crystal	symmetry	system	method	result
Lu6WBi2	P-62m, #189	-	r2SCAN	incompressibility 64 GPa
orthorhombic GdCrO3	-	-	r2SCAN	formation energy per atom -3.15 eV atom⁻¹
Ta4CN	P-3m1, #164	-	r2SCAN	weighted surface energy γ̄ (Wulff shape) 2.41 J m⁻²; flatness of the crystal's equilibrium form 1.037; elongation of the equilibrium crystal shape 1; sphericity of the Wulff shape 0.87; E_f of a 5 nm nanoparticle -0.533 eV atom⁻¹
Co3Al2Si	P4/mmm, #123	(111) slab	r2SCAN	work function Φ 4.64 eV
Mn2FeGeN	P4/mmm	(100) surface	r2SCAN	surface energy per unit area 1.21 J m⁻²
MgMnZr2O6	R3, #146	-	r²SCAN+U	total magnetic moment per atom 0.00 μ_B/atom
Bi3ScS6	R-3, #148	(11-20) slab	band alignment in G0W0 (on r²SCAN's bands)	G0W0 ionization potential 6.18 eV; EA (G0W0, most stable surface) 3.77 eV
Mg2Pd5Te	Pbam	(010) surface	r2SCAN	work function Φ 4.46 eV
Dy3NSe3	Pnma, #62	(101) slab	r²SCAN+D4	surface energy per unit area 0.64 J m⁻²
Sm3Cu6Sn5	Immm	-	r2SCAN	formation energy per atom -0.45 eV atom⁻¹
ordered Mg0.5Cd0.5O	R-3m, #166	-	r2SCAN	total magnetic moment per atom 0.00 μ_B/atom
HgBeTe2	I-42d, #122	nonmagnetic calculation	HSEsol	calculated band gap 1.94 eV